Crystal  Space group  Theory  Energy of formation [eV/atom]
CdSbO<sub>3</sub>  R3  r2SCAN+D4  -1.39